Simulation summary

According to LAK, tetragonal Ag2S2Sr (I41/amd) (+1.5% strain applied along the [100] axis) has an effective mass of electrons of 0.30 m₀.
According to v2-sregTM, tetragonal CrO6Sn2 (P42/mnm) (uniaxial [110] strain of -2.4%, laterally clamped) has a computed E_gap of 0.4 eV.
According to EAM (force field), trigonal Al5CoNi4 (P3m1) (-3.6% (0001) biaxial strain, out-of-plane dimension fixed) (remark: doubtful: it relaxed to a cell whose proportions differ from the given one's by over 8%) has a strain energy of 19.05 meV/atom and a mean in-plane stress σ∥ (positive = tensile) of -7.419 GPa.
At the HSE06 level, HfGa12 (Fm-3m) shows a DOS within ~0.4 eV of EF of 0.300 states/eV per atom.
At the PBEsol level, tetragonal Al2Ti5W (P-4m2) shows a magnetic moment of 0.0 μ_B/atom.
According to TASK, hexagonal CeGeNi (P63/mmc) has a computed lowest direct bandgap of 0.181 eV.
At the r2SCAN level, trigonal GaN2Sc (P3m1) (external pressure of 3 GPa) shows an effective mass of electrons of 0.22 m₀.
According to HSE06, tetragonal FeMn4Ni4Pt (P4/m) (remark: doubtful: it relaxed to a cell whose proportions differ from the given one's by over 8%) has a magnetic moment of 2.6 μ_B/atom.
At the r2SCAN level, tetragonal BIn2LaOs2 (P4/mmm) shows a mean atomic volume of 19 A^3/atom.
According to PBEsol, tetragonal InNi2Pt (I-4m2) has a computed E_gap of 0.0 eV.
At the r2SCAN level, In3As2Sb (Immm) (+1% biaxial strain in the (001) plane) shows a DOS within ~0.2 eV of EF of 0.537 states/eV per atom, a strain energy of 1.544 meV/atom and a mean in-plane stress σ∥ (positive = tensile) of 0.932 GPa.
According to MACE-MPA-0 (machine-learned potential), triclinic Au3Co4CuNi2Pt6 (P1) has a mean atomic volume of 14 A^3/atom.